Hf2CrIr (P4/mmm, #123) was studied in SevenNet-0 (machine-learned potential), where its bulk modulus equals 180 GPa.
Within MACE-MPA-0 (machine-learned potential), Mn5B3 (I4/mcm) is found to have a bulk modulus of 246 GPa.
SrPdP (P63/mmc, #194) was studied in MACE-MPA-0 (machine-learned potential), where its bulk modulus equals 75 GPa.
Hf2OsPdP2 (P-4m2, #115) was studied in GGA-PBEsol, where its bulk modulus equals 174 GPa.
BaYLiTe3 (Cmcm, #63) was studied in GGA-PBEsol, where its bulk modulus equals 37 GPa.
NbZn2Sn (P4/mmm, #123) was studied in PET-MAD-S 1.6 (machine-learned potential), where its bulk modulus equals 105 GPa.
ordered HfBr2.5Cl0.5 (Amm2, #38) was studied in r2SCAN+D3(BJ), where its bulk modulus equals 14 GPa.
Within PET-MAD-S 1.6 (machine-learned potential), RhIn2 (Fm-3m, #225) is found to have a bulk modulus of 102 GPa.
Within PET-OMat-S (machine-learned potential), LaIrH6 (R-3m) (on the lattice of LaCrH6) is found to have a bulk modulus of 58 GPa.
ScTiPbN (P-3m1, #164) (keeping the ScTiSnN lattice) was studied in r²SCAN, where its bulk modulus equals 144 GPa.
Cs2CeBr6 (P-3m1, #164) was studied in GGA-PBEsol, where its bulk modulus equals 12 GPa.
LiBa2AuAs2 (P-6m2, #187) was studied in GGA-PBEsol, where its bulk modulus equals 49 GPa.